| Crystal | Symmetry | Method | Remark | Mixing enthalpy with respect to Immm Zr2RuSi2 and Immm Zr2PtSi2 [meV per atom] |
|---|---|---|---|---|
| Zr6RuPt2Si6 | No. 71 | vdW-DF2 | doubtful: it includes the strain energy of another functional's geometry | 4.872 |